Computed values

r2SCAN+rVV10 run on clean (001) surface of germanium with 2×1 periodicity, reaction SiH2Cl2(g) → SiH2Cl* + Cl* (dissociative adsorption; the two halves go to facing atoms of two dimer rows) at whichever two nearby dimer atoms give the lowest path (bare Ge and bare Ge), 2.56 nm² slab cell (remark: this method missed its lab check on barriers; no saddle was found; the barrier from the intact adsorbed state is unknown) finished: ΔE‡ (from the start of the path) = 0.00 eV
HSE06 run on Nb_Mo–H_ad complex in free-standing monolayer 2H-MoTe2 (remark: the defect holds the carrier little better than the perfect sheet does; the same atoms are lower as another defect; such values missed their lab check) finished: (0/1-) defect level above the top of the valence band = 1.62 eV, (0/1-) defect level below the bottom of the conduction band = -0.05 eV, vacuum-aligned ε(0/-1) = -3.59 eV